Computed values

LiAg2 (Fd-3m) was studied in r2SCAN, where its D(E) averaged from about 0.2 eV below to about 0.2 eV above EF equals 0.307 states/eV per atom.

Within PBEsol, ZnZrF6 (P-31c) is found to have a volume of 14.1 Å³/atom.

ordered Ge0.5Si2.5N4 (I-4) was studied in PET-OMAD-S (machine-learned potential), where its formation energy from the elements equals -1.00 eV atom⁻¹.

Within SevenNet-l3i5 (machine-learned potential), Ta5VRhSb (Pmm2) is found to have a volume of 17.6 Å³/atom.

Within SevenNet-0 (machine-learned potential), Fe2PdPt6 (C2/m) is found to have a formation energy from the elements of -0.10 eV atom⁻¹.

Within MACE-MPA-0 (machine-learned potential), rock-salt NbC (Fm-3m) (+0.8% (110) biaxial strain) is found to have a strain energy per atom of 2.688 meV atom⁻¹ and a mean in-plane stress σ∥ (positive = tensile) of 4.655 GPa.

Nb4CoPtAl6 (P-3m1) was studied in MACE-MPA-0 (machine-learned potential), where its volume equals 15.5 Å³/atom.

Pd7PbSb2 (Fmmm) was studied in r2SCAN, where its formation energy from the elements equals -0.37 eV atom⁻¹.